Computed values

Calculations on diffusion of the pair of substitutional Cl and a vacancy on Si sites along the Σ11 (113)[1-10] symmetric tilt grain boundary in fluorite CoSi2 with PBEsol (remark: not checked against measurements) yield a ΔE_seg (reference: same defect in bulk CoSi2, negative = segregation favored) of -2.21 eV.